Crystal; Symmetry; Case; Functional; Remark; Result
monoclinic SnAg; No. 11; -; PET-OMat-S (machine-learned potential); -; V/N 22.4 Å³ per atom
tetragonal CuYOTe; No. 129; -; PET-OMAD-S (machine-learned potential); -; V/N 18.1 Å³ per atom
BaLa2YRu; P4/mmm; -; MACE-MPA-0 (machine-learned potential); -; formation energy per atom -0.12 eV per atom
monoclinic TlKRb2Cl4; No. 10; on the lattice of Rb2KTlBr4; r2SCAN meta-GGA; without LO-TO splitting; highest Γ-point phonon frequency 128 1/cm